{"formula": "elementary step BI3* + * → BI2* + I* on Mo(321)", "xc": "rev-vdW-DF2", "remark": "this method missed its lab check; the saddle is mainly another motion than the bond's breaking; a reactant or product has no intact minimum; further bonds break past the saddle", "energy of the transition state relative to the gas-phase reactant [eV]": -2.14}
{"formula": "HCOOH* decomposition to HCOO* and H* on the (0001) face of ruthenium carrying 2.5 acetylacetonate groups per square nanometer", "case": "1.59 nm² cell, acac: acetylacetonate", "xc": "rev-vdW-DF2", "remark": "this method missed its lab check on clean surfaces' barriers; any barrier to entering the layer is left out", "energy of the transition state relative to the gas-phase reactant [eV]": -0.33}
{"formula": "reaction Ir(EtCp)(cod)* → Ir(cod)* + (EtCp)* on Ir(100)", "case": "cod: 1,5-cyclooctadiene", "xc": "RPBE//rev-vdW-DF2", "remark": "DFT didn't follow the whole path", "energy of the transition state relative to the gas-phase reactant [eV]": 0.40}